DFT results

- a-InGaZnO$_{4}$ (low density, 4.75 g/cc), O atom (bonded to 2 In and 1 Ga at 1.86 to 2.11 Å), defect-free, quenched sample 3: HSE06 on r2SCAN geometries (remark: such values missed their lab check; a learned potential made the glass) quadrupole coupling C_Q of ¹⁷O 5.26 MHz